Simulation summary

| Crystal | Symmetry | Case | Method | Remark | Result |
|---|---|---|---|---|---|
| BaH₂GeO₄ | I4̄2d, tetragonal | - | DFT (r2SCAN) | - | energy of formation -2.0 eV per atom |
| cadmium telluride | P3m1, trigonal | neutral cadmium antisite on the tellurium site (Cd(Te)), Cd-rich environment, 36 atoms per supercell | revPBE+D3(BJ) | doubtful: it includes the strain energy of another functional's geometry | defect formation energy 2.6 eV |